Q: What does DFT (PBEsol) give for Li6S2Se (I4/mmm) (remark: without LO-TO splitting)?
A: The highest phonon wavenumber at q = 0 (without LO–TO splitting) is 480 cm-1.

Task: estimate the PET-MAD-S 1.6 (machine-learned potential) result for BaSrTe2 (R3m) (remark: without LO-TO splitting).
Answer: highest phonon wavenumber at q = 0 (without LO–TO splitting) 145 cm-1

Task: estimate the MACE-MPA-0 (machine-learned potential) result for Co4PdAl5 (P4/mmm) (remark: without LO-TO splitting).
Answer: highest phonon wavenumber at q = 0 (without LO–TO splitting) 363 cm-1

Q: What does DFT (PBEsol) give for Ba3Sc2Bi4 (C2/m) (remark: without LO-TO splitting)?
A: The highest phonon wavenumber at q = 0 (without LO–TO splitting) is 237 cm-1.

Task: estimate the MACE-MPA-0 (machine-learned potential) result for BaIr2GaSn (P4/nmm) (remark: without LO-TO splitting).
Answer: highest phonon wavenumber at q = 0 (without LO–TO splitting) 177 cm-1

Task: estimate the DFT (PBEsol) result for ZrRuIn (Cmcm) (remark: without LO-TO splitting).
Answer: highest phonon wavenumber at q = 0 (without LO–TO splitting) 208 cm-1

Q: What does DFT (PBEsol) give for ZrMnGe (I4/mmm) (remark: without LO-TO splitting)?
A: The highest phonon wavenumber at q = 0 (without LO–TO splitting) is 301 cm-1.

Task: estimate the r2SCAN+rVV10 result for CrSeBr (P3m1) (remark: without LO-TO splitting).
Answer: highest phonon wavenumber at q = 0 (without LO–TO splitting) 304 cm-1

Q: What does DFT (PBEsol) give for Ni6BSn2 (Fm-3m) (remark: without LO-TO splitting)?
A: The highest phonon wavenumber at q = 0 (without LO–TO splitting) is 647 cm-1.

Q: What does PET-OMat-S (machine-learned potential) give for Ti6CoCu (I4/mmm) (remark: without LO-TO splitting)?
A: The highest phonon wavenumber at q = 0 (without LO–TO splitting) is 271 cm-1.

Q: What does r2SCAN meta-GGA give for PtNi4Cu4 (I4/mmm) (remark: without LO-TO splitting)?
A: The highest phonon wavenumber at q = 0 (without LO–TO splitting) is 259 cm-1.

Task: estimate the PET-OMAD-S (machine-learned potential) result for V5Ru2 (C2/m) (remark: without LO-TO splitting).
Answer: highest phonon wavenumber at q = 0 (without LO–TO splitting) 336 cm-1